| Crystal | Symmetry | Functional | E_f [eV/atom] |
|---|---|---|---|
| Hf3TaN | Pm-3m | PET-OMAD-S (machine-learned potential) | -0.78 |